First-principles data

monoclinic NbAmYb<sub>2</sub>O<sub>6</sub> in Pc, No. 7
functional: r2SCAN
ΔE<sub>f</sub>: -3.3 eV per atom

tetragonal SnScY in P4/nmm, No. 129
functional: r2SCAN
ΔE<sub>f</sub>: -0.8 eV per atom

hexagonal Tl<sub>2</sub>TcSc<sub>6</sub> in P-62m, No. 189
functional: r2SCAN
ΔE<sub>f</sub>: -0.3 eV per atom

monoclinic AmB<sub>2</sub>F<sub>8</sub> in C2/m, No. 12
functional: r2SCAN
ΔE<sub>f</sub>: -3.3 eV per atom

Na2Fe(SO4)2·2H2O in P21/c
functional: r2SCAN+U
ΔE<sub>f</sub>: -1.6 eV per atom

orthorhombic GaPt<sub>4</sub>Ni in Cmmm, No. 65
functional: r2SCAN
ΔE<sub>f</sub>: -0.4 eV per atom

orthorhombic Mn<sub>4</sub>MoV<sub>3</sub> in Pmmm, No. 47
functional: r2SCAN
ΔE<sub>f</sub>: -0.1 eV per atom

tetragonal NiSr<sub>2</sub>H<sub>5</sub> in I4mm, No. 107
functional: r2SCAN
ΔE<sub>f</sub>: -0.5 eV per atom